crystal  symmetry  system  theory  theoretical direct band gap [eV]
rhombohedral perovskite potassium metaniobate  -  uniaxial [1-100] strain of +1.5%  mBJ  3.730
CsPbBr3  R-3c  -  HSE  2.663